| Formula | Space group | System | Functional | Remark | Result | measured |
|---|---|---|---|---|---|---|
| GaAl2N3 | Cmc21 | Hg substituting for Ga, 1 in 4 | GGA-PBE | doubtful | total spin magnetic moment of the cell 0.498 Bohr magnetons; maximum spin magnetic moment on a single atom 0.129 Bohr magnetons | - |
| β-silicon nitride | - | (0001) facet, 5.9 Å film | PET-MAD-S 1.6 (machine-learned potential) | - | specific surface energy 2.89 J m⁻² | Si3N4 (phase not stated): mean surface energy = 1.8 J/m² (clean powder) |
| trigonal ThHf3Pd12 | P-3m1 | - | r²SCAN | - | calculated density 12.89 g/cm^3; nearest-neighbor distance averaged over all atoms 2.804 Å; length of lattice vector a 5.684 Å; c-axis lattice parameter 9.410 Å; average bond length from Th to its 12 closest atoms 2.895 Å; average bond length from Hf to its 12 closest atoms 2.851 Å | - |
| Ge6Si3C | Cm | - | GGA-PBE | doubtful: it includes the strain energy of another functional's geometry | ΔHf 0.24 eV/atom | - |
| orthorhombic TaW2MoS8 | Pmm2 | niobium on the tungsten site (NbW) (site 1 of 2), 12.5% Nb | r2SCAN+D3(BJ) | - | mean density of states in a window of roughly ±0.4 eV centred on EF 0.254 states/eV per atom | - |
| ZnSnO3 | C2/m | (100) surface, 19.0 Å film | PBE+D3(BJ) | doubtful: it includes the strain energy of another functional's geometry | specific surface energy 0.89 J m⁻² | - |
| HfZrTi6O16 | Pmmm | - | TPSS | doubtful | electron band mass 1.04 m0 | - |
| vacancy-ordered double perovskite cesium hexachloroplumbate(IV) | - | (1 1 0) facet, 11.5 Å film | MACE-MPA-0+D3(BJ) (machine-learned potential) | - | specific surface energy 0.17 J m⁻² | - |